First-principles data

| Compound | Method | Remark | Result |
|---|---|---|---|
| amorphous Si75Al25 oxynitride with 49% N | r²SCAN+rVV10 | a learned potential made the glass | material density 2.84 g/cm³ |
| amorphous Ge18Si13Ga9Se60 | a learned potential | - | mass density ρm 4.050 g/cm³; number density n 34.653 atoms/nm³; mean coordination number ⟨r⟩ 2.883 |